## ZrIrAs (P4/nmm)
HSE06 hybrid DFT results
remark: doubtful: it includes the strain energy of another functional's geometry
ΔE relative to the F-43m configuration: 525.4 meV/atom

## ZrNH (P4/nmm)
OFR2 results
ΔE relative to the F-43m configuration: 182.9 meV/atom